Calculated properties

Q: What does r²SCAN-D4/SMD//B3LYP-D4 give for aqueous OH⁻ attack on the Si-H bond of the silicon native oxide model cluster Si(OSiH3)(SiH3)2-H in the presence of N(CH3)4⁺ (3 further explicit waters, etchant at 1 mol/L, its parts already together, associative path) (remark: this method missed its lab check; rough, as its top isn't a saddle)?
A: The Gibbs energy barrier at 25 °C (largest rise from the reactants or any minimum reached first) is 31.4 kJ/mol and the log10 of the Eyring rate per bond in s⁻¹ (25 °C, 1 mol/L of preassociated etchant) is 7.3.

Task: estimate the LC-ωPBE-D3(BJ)/SMD//B3LYP-D4 result for HF attack on a Ti(OH)3-OTi(OH)3 cluster representing TiO2 with Ti–O bond rupture in aqueous medium (4 further explicit waters, etchant at 1 mol/L, a path on which the metal first binds the new group) (remark: this method missed its lab check; the metal has fewer neighbors than in many solids, so may react far more easily than its film; the metal may hold too few waters; ωB97M-V's barriers on metals are below measured ones; forms with a further bridge, which can be much lower, were left out).
Answer: Gibbs energy barrier at 25 °C (largest rise from the reactants or any minimum reached first) 32.6 kJ/mol and log10 of the Eyring rate per bond in s⁻¹ (25 °C, 1 mol/L of etchant) 7.1

Q: What does LC-ωPBE-D3(BJ)/SMD//B3LYP-D4 give for the aqueous cleavage of the Y-O bond of YCl2(H2O)-OY(OH)2(H2O) (a cluster model of Y2O3) by F⁻ (3 further explicit waters, etchant at 1 mol/L, an alternative to the lowest path found, a path on which the metal first binds the new group) (remark: this method missed its lab check; the metal has fewer neighbors than in many solids, so may react far more easily than its film; the metal may hold too few waters; ωB97M-V's barriers on metals are below measured ones; forms with a further bridge, which can be much lower, were left out)?
A: The Gibbs energy barrier at 25 °C (largest rise from the reactants or any minimum reached first) is 54.0 kJ/mol.

Q: What does ωB97M-V/C-PCM//B3LYP-D4 give for the breaking of the Si-Ge bond in a cluster model of SiGe, SiH2(OH)-Ge(SiH3)3, on reaction with HF2⁻ in the aqueous phase (3 further explicit waters, etchant at 1 mol/L, associative path) (remark: this method missed its lab check; rough, as its top isn't a saddle; ωB97M-V's barriers for Ge and SiGe are far above those from measured etch rates)?
A: The Gibbs energy barrier at 25 °C (largest rise from the reactants or any minimum reached first) is 40.1 kJ/mol and the log10 of the Eyring rate per bond in s⁻¹ (25 °C, 1 mol/L of etchant) is 5.8.

Q: What does PBE0-D3(BJ)/SMD//B3LYP-D4 give for the aqueous oxidation of the Si-H bond of Si-H on the dimer of a nine-atom cage cut from Si(100) and capped with H (a cluster model of silicon) by ClO⁻ (3 further explicit waters, etchant at 1 mol/L, an alternative to the lowest path found, one-step oxidation) (remark: this method missed its lab check; only the oxidant's O transfer was searched, and its Cl transfer may be much faster)?
A: The Gibbs energy barrier at 25 °C (largest rise from the reactants or any minimum reached first) is 73.4 kJ/mol.

Q: What does ωB97M-V/SMD//B3LYP-D4 give for the aqueous cleavage of the Si-O bond of Si(CH3)3-OH (a cluster model of a low-k organosilicate) by water (helped by H3PO4) (3 further explicit waters, etchant at 1 mol/L, an alternative to the lowest path found, direct path with no adduct) (remark: this method missed its lab check)?
A: The Gibbs energy barrier at 25 °C (largest rise from the reactants or any minimum reached first) is 80.2 kJ/mol.

Task: estimate the LC-ωPBE-D3(BJ)/SMD//B3LYP-D4 result for the aqueous oxidation of the Si-Si bond of SiH3-SiH3 (a cluster model of silicon) by H2O2 (4 further explicit waters, etchant at 1 mol/L, an alternative to the lowest path found, multistep oxidation) (remark: this method missed its lab check).
Answer: Gibbs energy barrier at 25 °C (largest rise from the reactants or any minimum reached first) 146.2 kJ/mol

Q: What does r²SCAN-D4/SMD//B3LYP-D4 give for the aqueous oxidation of the Si-Si bond of SiF3-Si(OH)3 (a cluster model of silicon) by peracetic acid (3 further explicit waters, etchant at 1 mol/L, multistep oxidation) (remark: this method missed its lab check)?
A: The Gibbs energy barrier at 25 °C (largest rise from the reactants or any minimum reached first) is 13.8 kJ/mol and the log10 of the Eyring rate per bond in s⁻¹ (25 °C, 1 mol/L of etchant) is 10.4.

Task: estimate the DLPNO-CCSD(T)/CBS//B3LYP-D4 plus ωB97M-V/SMD solvation result for HCl attack on an AlCl2(H2O)-PH2 cluster representing AlP with Al–P bond rupture in aqueous medium (3 further explicit waters, etchant at 1 mol/L, its parts already together, a path on which the metal first binds the new group) (remark: this method missed its lab check; the metal has fewer neighbors than in many solids, so may react far more easily than its film; the metal may hold too few waters; ωB97M-V's barriers on metals are below measured ones).
Answer: Gibbs energy barrier at 25 °C (largest rise from the reactants or any minimum reached first) 51.5 kJ/mol and log10 of the Eyring rate per bond in s⁻¹ (25 °C, 1 mol/L of preassociated etchant) 3.8

Q: What does PBE0-D3(BJ)/SMD//B3LYP-D4 give for NH2O⁻-induced Si–Si bond breaking in water at a Si(OH)F-Si edge position of the H-passivated Si10 cage mimicking Si(100) (3 further explicit waters, etchant at 1 mol/L, associative path) (remark: this method missed its lab check)?
A: The Gibbs energy barrier at 25 °C (largest rise from the reactants or any minimum reached first) is 27.9 kJ/mol and the log10 of the Eyring rate per bond in s⁻¹ (25 °C, 1 mol/L of etchant) is 7.9.

Q: What does r²SCAN-D4/SMD//B3LYP-D4 give for neutral Ge–Si bond hydrolysis in Ge(OH)F2–SiH3 (SiGe cluster model) in water (3 further explicit waters, in pure water, associative path) (remark: this method missed its lab check; ωB97M-V's barriers for Ge and SiGe are far above those from measured etch rates)?
A: The Gibbs energy barrier at 25 °C (largest rise from the reactants or any minimum reached first) is 162.3 kJ/mol and the log10 of the Eyring rate per bond in s⁻¹ (25 °C, in pure water) is -15.6.

Q: What does ωB97M-V/C-PCM//B3LYP-D4 give for the aqueous cleavage of the Si-N bond of Si(OH)3-NHSiH3 (a cluster model of silicon nitride) by H3PO4 with H3O⁺ (3 further explicit waters, etchant at 1 mol/L, its parts already together, associative path) (remark: this method missed its lab check; ωB97M-V's Si-N barriers are far below those from measured etch rates)?
A: The Gibbs energy barrier at 25 °C (largest rise from the reactants or any minimum reached first) is 44.1 kJ/mol and the log10 of the Eyring rate per bond in s⁻¹ (25 °C, 1 mol/L of preassociated etchant) is 5.1.

Q: What does ωB97M-V/C-PCM//B3LYP-D4 give for the aqueous oxidation of the Si-Si bond of SiH(OSiH3)(SiH3)-SiH3 (a cluster model of silicon's native oxide) by H2O2 with HF (3 further explicit waters, etchant at 1 mol/L, its parts already together, an alternative to the lowest path found, one-step oxidation) (remark: this method missed its lab check)?
A: The Gibbs energy barrier at 25 °C (largest rise from the reactants or any minimum reached first) is 117.2 kJ/mol.

Q: What does r²SCAN-D4/SMD//B3LYP-D4 give for the aqueous cleavage of the Sn-O bond of Sn(OH)3-OSn(OH)2CH3 (a cluster model of a tin-oxo resist) by F⁻ (3 further explicit waters, etchant at 1 mol/L, a path on which the metal first binds the new group) (remark: this method missed its lab check; the metal has fewer neighbors than in many solids, so may react far more easily than its film; the metal may hold too few waters; ωB97M-V's barriers on metals are below measured ones; forms with a further bridge, which can be much lower, were left out)?
A: The Gibbs energy barrier at 25 °C (largest rise from the reactants or any minimum reached first) is 42.0 kJ/mol and the log10 of the Eyring rate per bond in s⁻¹ (25 °C, 1 mol/L of etchant) is 5.4.

Q: What does ωB97M-V/SMD//B3LYP-D4 give for the oxidation of the Ge–Si bond in the SiGe cluster model GeH(OH)2-SiH3 by H2O2 in aqueous solution (3 further explicit waters, etchant at 1 mol/L, an alternative to the lowest path found, multistep oxidation) (remark: this method missed its lab check; ωB97M-V's barriers for Ge and SiGe are far above those from measured etch rates)?
A: The Gibbs energy barrier at 25 °C (largest rise from the reactants or any minimum reached first) is 80.6 kJ/mol.

Task: estimate the LC-ωPBE-D3(BJ)/SMD//B3LYP-D4 result for cleavage of the Si(OH)2-Si back bond (the Si-Si bond) by water with NH3 as helper on an edge of a ten-atom Si cluster capped with H, representing a Si(100) face, in aqueous solution (3 further explicit waters, etchant at 1 mol/L, associative path) (remark: this method missed its lab check).
Answer: Gibbs energy barrier at 25 °C (largest rise from the reactants or any minimum reached first) 49.8 kJ/mol and log10 of the Eyring rate per bond in s⁻¹ (25 °C, 1 mol/L of etchant) 4.1

Task: estimate the PBE0-D3(BJ)/SMD//B3LYP-D4 result for Si-Si oxidation in the SiH2F-SiH3 silicon cluster model by H2SO5(aq) (3 further explicit waters, etchant at 1 mol/L, its parts already together, an alternative to the lowest path found, one-step oxidation) (remark: this method missed its lab check).
Answer: Gibbs energy barrier at 25 °C (largest rise from the reactants or any minimum reached first) 81.0 kJ/mol

Q: What does LC-ωPBE-D3(BJ)/SMD//B3LYP-D4 give for the wet-etch step cleaving the Ge-H bond of Ge(SiH3)3-H (SiGe cluster model) with OH⁻ and N(CH3)4⁺ in water (3 further explicit waters, etchant at 1 mol/L, its parts already together, direct path with no adduct) (remark: this method missed its lab check; rough, as its top isn't a saddle; ωB97M-V's barriers for Ge and SiGe are far above those from measured etch rates)?
A: The Gibbs energy barrier at 25 °C (largest rise from the reactants or any minimum reached first) is 126.5 kJ/mol and the log10 of the Eyring rate per bond in s⁻¹ (25 °C, 1 mol/L of preassociated etchant) is -9.4.

Task: estimate the ωB97M-V/SMD//B3LYP-D4 result for the NH3-assisted oxidation by H2O2 in water of the Si-Ge bond in a SiH3-GeH3 cluster representing SiGe (3 further explicit waters, etchant at 1 mol/L, its parts already together, multistep oxidation) (remark: this method missed its lab check; ωB97M-V's barriers for Ge and SiGe are far above those from measured etch rates).
Answer: Gibbs energy barrier at 25 °C (largest rise from the reactants or any minimum reached first) 82.3 kJ/mol and log10 of the Eyring rate per bond in s⁻¹ (25 °C, 1 mol/L of preassociated etchant) -1.6

Task: estimate the PBE0-D3(BJ)/SMD//B3LYP-D4 result for the aqueous cleavage of the Si-As bond of SiH2(OH)-AsH2 (a cluster model of arsenic-doped silicon) by acid hydrolysis with H3O⁺ (3 further explicit waters, etchant at 1 mol/L, associative path) (remark: this method missed its lab check; probably too high, as the hydronium must stay beside the bond).
Answer: Gibbs energy barrier at 25 °C (largest rise from the reactants or any minimum reached first) 73.9 kJ/mol and log10 of the Eyring rate per bond in s⁻¹ (25 °C, 1 mol/L of etchant) -0.2

Task: estimate the PBE0-D3(BJ)/SMD//B3LYP-D4 result for the aqueous cleavage of the Si-O bond of Si(OH)2-O in the ring Si(OH)2O(SiH2O)3 (a cluster model of SiO2) by H2PO4⁻ (3 further explicit waters, etchant at 1 mol/L, associative path) (remark: this method missed its lab check).
Answer: Gibbs energy barrier at 25 °C (largest rise from the reactants or any minimum reached first) 68.7 kJ/mol and log10 of the Eyring rate per bond in s⁻¹ (25 °C, 1 mol/L of etchant) 0.8

Task: estimate the LC-ωPBE-D3(BJ)/SMD//B3LYP-D4 result for the aqueous cleavage of the Si-Si bond of SiH3-SiH3 (a cluster model of silicon) by water (2 further explicit waters, in pure water, an alternative to the lowest path found, direct path with no adduct) (remark: this method missed its lab check).
Answer: Gibbs energy barrier at 25 °C (largest rise from the reactants or any minimum reached first) 173.0 kJ/mol

Task: estimate the ωB97M-V/C-PCM//B3LYP-D4 result for the aqueous cleavage of the Si-O bond of Si(C(CH3)3)(OH)2-OSiH3 (a cluster model of a low-k film or a silane's monolayer) by HF with H3O⁺ (3 further explicit waters, etchant at 1 mol/L, its parts already together, an alternative to the lowest path found, associative path) (remark: this method missed its lab check).
Answer: Gibbs energy barrier at 25 °C (largest rise from the reactants or any minimum reached first) 74.6 kJ/mol

Task: estimate the ωB97M-V/SMD//B3LYP-D4 result for aqueous-phase Ge–O bond scission by F⁻ in the Ge(OH)3-OSiH3 model cluster for the oxide of SiGe (2 further explicit waters, etchant at 1 mol/L, associative path) (remark: this method missed its lab check).
Answer: Gibbs energy barrier at 25 °C (largest rise from the reactants or any minimum reached first) 57.1 kJ/mol, log10 of the Eyring rate per bond in s⁻¹ (25 °C, 1 mol/L of etchant) 2.8 and log10 of the second-order Eyring rate constant per bond in L mol⁻¹ s⁻¹ (25 °C, dilute limit) 5.1